DFT results

| crystal | symmetry | method | result |
|---|---|---|---|
| RhNpO₄ | I4₁md | r²SCAN+U | mean Bader charge (Rh) 1.45 e; mean Bader charge (Np) 2.70 e; mean Bader charge (O) -1.04 e |
| CrSn₂F₆ | P-1 | r²SCAN+U+rVV10 | mean Bader charge (Cr) 1.60 e; mean Bader charge (Sn) 1.58 e; mean Bader charge (F) -0.80 e |
| YCu2Al2 | I4/mmm | DFT-r2SCAN | mean Bader charge (Y) 1.72 e; mean Bader charge (Cu) -2.00 e; mean Bader charge (Al) 1.14 e |
| FrGdS₂ | R-3m | r²SCAN+rVV10 | mean Bader charge (Fr) 0.79 e; mean Bader charge (Gd) 1.95 e; mean Bader charge (S) -1.37 e |
| AgCd₅Cl₁₂ | C2/m | r²SCAN+rVV10 | mean Bader charge (Ag) 0.85 e; mean Bader charge (Cd) 1.21 e; mean Bader charge (Cl) -0.58 e |
| Ca₂PtGa₃ | Cm | DFT-r2SCAN | mean Bader charge (Ca) 1.38 e; mean Bader charge (Pt) -1.61 e; mean Bader charge (Ga) -0.38 e |
| niobium monoxide | Pm-3m | DFT-r2SCAN | mean Bader charge (Nb) 1.32 e; mean Bader charge (O) -1.32 e |
| Ag₂Co₂US₆ | C2/m | DFT-r2SCAN | mean Bader charge (Ag) 0.47 e; mean Bader charge (Co) 0.77 e; mean Bader charge (U) 2.07 e; mean Bader charge (S) -0.76 e |
| La₃Np₂O₁₀ | P-1 | r²SCAN+U | mean Bader charge (La) 2.17 e; mean Bader charge (Np) 2.79 e; mean Bader charge (O) -1.21 e |
| Ti₂VMn₅B₂ | P4/mbm | DFT-r2SCAN | mean Bader charge (Ti) 1.36 e; mean Bader charge (V) 0.52 e; mean Bader charge (Mn) -0.20 e; mean Bader charge (B) -1.13 e |
| BaSn₃Sb₂ | C2/m | r²SCAN+rVV10 | mean Bader charge (Ba) 1.28 e; mean Bader charge (Sn) 0.11 e; mean Bader charge (Sb) -0.80 e |
| ordered LaMg₀.₅Zn₁.₅Pt₂ | P-4m2 | DFT-r2SCAN | mean Bader charge (La) 1.66 e; mean Bader charge (Mg) 1.55 e; mean Bader charge (Pt) -1.38 e; mean Bader charge (Zn) 0.21 e |